Calculated properties

Calculations on the reaction Si3H8* → SiH3SiH2SiH2* + H* on Si-terminated PtSi(011) (axes b < a < c) precovered with 4.4 PF3 per nm² (supercell area of 1.58 nm²) with harmonic transition-state theory on optB88-vdW//rev-vdW-DF2 (remark: the same calculation in rev-vdW-DF2 missed its lab check on clean surfaces' barriers; the layer has a lower arrangement that the search missed; the search may have missed a lower arrangement of the layer; the saddle is mainly another motion than the bond's breaking) yield a log10 of the forward rate constant in s⁻¹ (200 °C) of 4.6, a log10 of the forward rate constant in s⁻¹ (300 °C) of 5.7, a log10 of the forward rate constant in s⁻¹ (400 °C) of 6.4 and a log10 of the reaction probability per collision from the gas (300 °C, if the layer doesn't block it) of -4.7.
Calculations on the reaction Sc(Me-amd)2* → Sc(CH3NC(CH3)NCH2)(Me-amd)* + H* on Sc/Si-terminated ScSi(010) (axes c < a < b) (Me-amd: N,N'-dimethylacetamidinate) with harmonic transition-state theory on rev-vdW-DF2 (remark: this method missed its lab check on barriers) yield a log10 of the forward rate constant in s⁻¹ (200 °C) of 4.0, a log10 of the forward rate constant in s⁻¹ (300 °C) of 5.5, a log10 of the forward rate constant in s⁻¹ (400 °C) of 6.6 and a log10 of the backward rate constant in s⁻¹ (300 °C, per site at unit coverages) of 4.8.
With harmonic transition-state theory on rev-vdW-DF2, we obtain for the reaction Ru(cymene)(chd)* → Ru(cymene)* + chd* on Ru(10-11) (chd: 1,3-cyclohexadiene, cymene: p-cymene) (remark: this method missed its lab check on barriers; the path may rise further; only an estimate, as no saddle converged) a log10 of the forward rate constant in s⁻¹ (200 °C) of 0.3, a log10 of the forward rate constant in s⁻¹ (300 °C) of 2.5, a log10 of the forward rate constant in s⁻¹ (400 °C) of 4.1, a log10 of the backward rate constant in s⁻¹ (300 °C, per site at unit coverages) of -26.3 and a log10 of the reaction probability per collision from the gas (300 °C) of 0.0.
Calculations on the reaction Al(CH3CH(CH2)CH3)(hfac)* → Al(CH3CH(CH2)CH3)* + hfac* on Al/Cu-terminated θ-CuAl2(101) (hfac: hexafluoroacetylacetonate) with harmonic transition-state theory on r²SCAN+rVV10//rev-vdW-DF2 (remark: the same calculation in rev-vdW-DF2 missed its lab check on barriers; the saddle has no imaginary mode on a rigid slab) yield a log10 of the forward rate constant in s⁻¹ (200 °C) of -1.1, a log10 of the forward rate constant in s⁻¹ (300 °C) of 1.5 and a log10 of the forward rate constant in s⁻¹ (400 °C) of 3.3.